First-principles data

We ran PBEsol on cubic Ba2NbSnO6 in Fm-3m, No. 225 (remark: doubtful: the cell and its end members may not have kept one structure) and found that its enthalpy of mixing ΔH_mix from the Pm-3m end members BaSnO3 and BaNbO3 is 64.31 meV atom⁻¹.